Within r²SCAN+U, Ba<sub>2</sub>Mo<sub>3</sub>O<sub>10</sub> in C2/m (at a temperature of 300 K) is found to have a lattice thermal conductivity of 1.4 W/(m K), an isotopically pure lattice thermal conductivity of 1.5 W/(m K), a lattice thermal conductivity in 100 nm grains of 1.3 W/(m K), a lattice thermal diffusivity of 0.61 mm²/s, an isochoric heat capacity of 2.36 MJ/(m³ K) and a heat capacity weighted anharmonic linewidth percent of frequency of 4.5.
åkermanite-type Ba<sub>2</sub>CoGe<sub>2</sub>O<sub>7</sub> (at a temperature of 600 K) was studied in r²SCAN+U, where its lattice thermal conductivity equals 1.3 W/(m K), its isotopically pure lattice thermal conductivity equals 1.3 W/(m K), its lattice thermal conductivity in 100 nm grains equals 1.1 W/(m K), its lattice thermal diffusivity equals 0.54 mm²/s, its isochoric heat capacity equals 2.35 MJ/(m³ K) and its heat capacity weighted anharmonic linewidth percent of frequency equals 7.1.
BaSc<sub>2</sub>S<sub>4</sub> in Cmcm (at a temperature of 300 K) was studied in r²SCAN, where its lattice thermal conductivity equals 3.0 W/(m K), its isotopically pure lattice thermal conductivity equals 3.0 W/(m K), its lattice thermal conductivity in 100 nm grains equals 2.2 W/(m K), its lattice thermal diffusivity equals 1.8 mm²/s, its isochoric heat capacity equals 1.67 MJ/(m³ K) and its heat capacity weighted anharmonic linewidth percent of frequency equals 2.0.
Nb<sub>2</sub>B<sub>3</sub> in Cmcm (at a temperature of 600 K) was studied in r²SCAN (remark: metallic, and in good metals electrons carry most of the heat; by r2SCAN, their part is 62 W/(m K) at 300 K; the lattice part leaves out scattering by electrons, so may be too high), where its lattice thermal conductivity (a) equals 26 W/(m K), its lattice thermal conductivity (b) equals 17 W/(m K) and its lattice thermal conductivity (c) equals 31 W/(m K).
Within r²SCAN, monoclinic ScOF in P21/c (at 600 K) is found to have a lattice thermal conductivity of 4.3 W/(m K), an isotopically pure lattice thermal conductivity of 4.3 W/(m K), a lattice thermal conductivity in 100 nm grains of 3.9 W/(m K), a lattice thermal diffusivity of 1.3 mm²/s, an isochoric heat capacity of 3.39 MJ/(m³ K) and a heat capacity weighted anharmonic linewidth percent of frequency of 4.3.
Within r²SCAN, MgZn<sub>2</sub>TeO<sub>6</sub> in C2/c (at a temperature of 600 K) is found to have a lattice thermal conductivity of 2.1 W/(m K), an isotopically pure lattice thermal conductivity of 2.1 W/(m K), a lattice thermal conductivity in 100 nm grains of 1.8 W/(m K), a lattice thermal diffusivity of 0.70 mm²/s, an isochoric heat capacity of 3.04 MJ/(m³ K) and a heat capacity weighted anharmonic linewidth percent of frequency of 5.8.
Within r²SCAN, Ga2SeS2 in Imm2 (at 600 K) is found to have a lattice thermal conductivity of 4.7 W/(m K), an isotopically pure lattice thermal conductivity of 4.7 W/(m K), a lattice thermal conductivity in 100 nm grains of 3.3 W/(m K), a lattice thermal diffusivity of 2.7 mm²/s, an isochoric heat capacity of 1.76 MJ/(m³ K) and a heat capacity weighted anharmonic linewidth percent of frequency of 2.2.
Within r²SCAN, CuNb2O6 in Pbcn (at 600 K) is found to have a lattice thermal conductivity of 2.7 W/(m K), an isotopically pure lattice thermal conductivity of 2.7 W/(m K), a lattice thermal conductivity in 100 nm grains of 2.4 W/(m K), a lattice thermal diffusivity of 0.79 mm²/s, an isochoric heat capacity of 3.37 MJ/(m³ K) and a heat capacity weighted anharmonic linewidth percent of frequency of 4.4.